DFT results

Compound & Space group & System & Functional & Remark & Lowest principal elastic dipole moment at charge +1 and E$_{F}$ = E$_{v}$ (positive sign: defect expands the lattice) [eV] & Elastic dipole tensor, middle principal component, q = +1, E$_{F}$ at VBM, positive if the defect expands the lattice [eV] & Highest elastic dipole principal value for the defect with charge +1, Fermi level at the top of the valence band (expansion positive) [eV] \\
\hline
3C-SiC & F-43m & interstitial N, in the lowest form on its migration path & r2SCAN meta-GGA & not checked against measurements & 8.6 & 12.0 & 24.8 \\